Formula, Space group, Case, Functional, Remark, Result
diamond cubic Si, "Fd-3m, cubic", "substitutional Sn impurity adjacent to a native Si interstitial (Sn(Si)–Si(i)), charge +2, atom: Sn with 5 Si at 2.52 to 2.84 Å, part of the defect", r2SCAN ΔSCF, "such values missed their lab check, which had only other elements; one k-point can split like atoms by about 0.3 eV", core-level Sn 3d binding-energy shift (relative to Sn on Si's site at charge 0) 0.87 eV; initial-state part of the Sn 3d shift (relative to Sn on Si's site at charge 0) 0.95 eV; final-state (screening) part of the Sn 3d shift (relative to Sn on Si's site at charge 0) -0.08 eV
zincite (ZnO), -, "Sn at the Zn position adjacent to the O vacancy (Sn(Zn)–V(O)), charge +2, atom: Sn with 3 O at 2.06 to 2.07 Å, part of the defect", PBEsol ΔSCF on r2SCAN geometries, "such values missed their lab check, which had only other elements", core-level Sn 3d binding-energy shift (relative to Sn on Zn's site at charge +2) -0.76 eV
zinc-blende GaAs, -, "Sn at the Ga position adjacent to the Ga vacancy (Sn(Ga)–V(Ga)), charge -2, atom: Sn with 4 As at 2.59 to 2.63 Å, part of the defect", PBEsol ΔSCF on r2SCAN geometries, "such values missed their lab check, which had only other elements; one k-point can split like atoms by about 0.3 eV", core-level Sn 3d binding-energy shift (relative to Sn on Ga's site at charge +1) -0.79 eV
bixbyite In2O3, "Ia-3, cubic", "N at the O position adjacent to Sn at the In position (N(O)–Sn(In)), charge 0, on the In site with 6 O at 2.18 Å, atom: Sn with 1 N at 2.07 Å and 5 O at 2.12 to 2.13 Å, part of the defect", r2SCAN ΔSCF, "such values missed their lab check, which had only other elements", core-level Sn 3d binding-energy shift (relative to Sn on In's site at charge +1) -0.73 eV; initial-state part of the Sn 3d shift (relative to Sn on In's site at charge +1) -0.61 eV; final-state (screening) part of the Sn 3d shift (relative to Sn on In's site at charge +1) -0.12 eV
rutile SnO2, P42/mnm, "Hf on Sn's site, charge 0, atom: Sn with 6 O at 2.05 to 2.07 Å, 3.7 Å from the defect", r2SCAN ΔSCF, "such values missed their lab check, which had only other elements", core-level Sn 3d binding-energy shift (relative to the perfect crystal) -0.01 eV; initial-state part of the Sn 3d shift (relative to the perfect crystal) -0.02 eV; final-state (screening) part of the Sn 3d shift (relative to the perfect crystal) 0.01 eV
InGaZnO4, P2/m, "Sn on Ga's site next to a vacancy of O, Ga and Zn ordered in rows, charge +1, on the O site with 2 Ga at 1.88 to 2.15 Å and 2 Zn at 1.97 Å, atom: Sn with 4 O at 2.07 to 2.25 Å, part of the defect", HSE06 ΔSCF on r2SCAN geometries, "such values missed their lab check, which had only other elements", core-level Sn 3d binding-energy shift (relative to Sn on Ga's site at charge +1) -0.86 eV
monoclinic HfO2, -, "Sn at the Hf position adjacent to Sn at the Hf position (Sn(Hf)–Sn(Hf)), charge 0, atom: Sn with 7 O at 2.04 to 2.43 Å, part of the defect", PBEsol ΔSCF on r2SCAN geometries, "such values missed their lab check, which had only other elements", core-level Sn 3d binding-energy shift (relative to Sn on Hf's site at charge 0) 0.01 eV
alpha-Ge, -, "substitutional C impurity adjacent to a substitutional Sn impurity (C(Ge)–Sn(Ge)), at the measured lattice, charge 0, atom: Sn with 1 C at 2.27 Å and 3 Ge at 2.62 Å, part of the defect", r2SCAN ΔSCF, "such values missed their lab check, which had only other elements; one k-point can split like atoms by about 0.3 eV", core-level Sn 3d binding-energy shift (relative to Sn on Ge's site at charge 0) 0.29 eV; initial-state part of the Sn 3d shift (relative to Sn on Ge's site at charge 0) 0.24 eV; final-state (screening) part of the Sn 3d shift (relative to Sn on Ge's site at charge 0) 0.05 eV